| Compound | Symmetry | Theory | Average volume per atom [Å³/atom] |
|---|---|---|---|
| HfTiW4 | F-43m | PBEsol | 17.4 |